{"formula": "YSc₂Al₃N₆", "sg": "P3̄m1, no. 164", "xc": "r2SCAN", "theoretical widest gap near the Fermi level [eV]": 0.370, "theoretical gap between filled and empty levels [eV]": 0.370}
{"formula": "HfZr2S4Se2", "sg": "P-3m1", "case": "neutral S-on-Se antisite, 36-atom cell, from the pure elements", "xc": "rVV10", "formation energy [eV]": -0.59}
{"formula": "CuCNS", "sg": "P63mc", "case": "Zn substituting for Cu, 1 in 8", "xc": "r2SCAN", "substitution energy [eV]": 1.53}
{"formula": "Al3AsSb2", "sg": "I-4m2", "case": "(100) surface, 4.3 Å film", "xc": "PBEsol", "ionization energy [eV]": 5.14}
{"formula": "Hf₃IrAl₃Si₂", "sg": "P6̄2m, no. 189", "case": "(101̄0) face, 17.0 Å thick layer", "xc": "r2SCAN", "work function [eV]": 3.59}
{"formula": "In3GaS6", "sg": "P1", "xc": "HSE06", "remark": "doubtful: the cell and its end members may not have kept one structure", "energy of mixing from Ga2S3 and In2S3 in the Cc structure [meV/atom]": 11}
{"formula": "2H-CuAlO2", "case": "boron incorporated on the copper sublattice, 1 in 8", "xc": "LDA", "remark": "doubtful: it includes the strain energy of another functional's geometry", "substitution energy [eV]": 2.30}
{"formula": "Cu₄MnSi₂S₇", "sg": "P1, no. 1", "case": "Va_S⁰ center (site 2 of 4), 28 atoms per supercell", "xc": "r²SCAN+rVV10", "net spin moment of the cell [μB]": 10, "largest spin moment on one atom [μB]": 4.401}